Calculated properties

amorphous InGaZnO4 (a-InGaZnO4), In atom (neighbours O at 2.07, 2.10, 2.17, 2.17 and 2.18 Å; nearest metal Ga at 3.02 Å; 4.96 Å from the defect) at an O vacancy holding one H (charge 0; as H on metal; the missing O was bonded to 3 In and 1 Zn; nearest metals Zn at 1.8 Å, In at 2.2 Å, In at 2.4 Å, In at 2.4 Å and Ga at 3.7 Å); r²SCAN (remark: not checked against measurements; a learned potential made the glass; it may ionize in a larger cell; this method's Ga and In couplings were 30 to 70% too small in two measured radicals; the isotropic part lacks core polarization; this form is never the stable one in HSE06); A_iso(¹¹⁵In) 103 MHz; principal value of A(¹¹⁵In) with the smallest magnitude 100 MHz; ¹¹⁵In hyperfine coupling tensor principal component (intermediate in magnitude) 100 MHz; A_max(¹¹⁵In) (hyperfine principal value of largest magnitude) 110 MHz